DFT results

Within r²SCAN, an O atom (bonded to 1 In, 1 Ga and 2 Zn; 3.09 Å from the defect) at interstitial H (charge -1; as a hydroxyl; nearest metals Ga at 2.3 Å, Ga at 2.3 Å, Zn at 2.4 Å, Zn at 2.5 Å and In at 3.2 Å) in amorphous InGaZnO4 (cooled at 270 K/ps) (remark: such values missed their lab check; a learned potential made the glass; metals trap two of the electrons, and in HSE06 such forms are almost never as stable as charge +1; includes a lasting rearrangement of the glass; the sign means little, as η is near 1) is found to have a C_Q(¹⁷O) of 3.42 MHz and a η (EFG) of 0.96.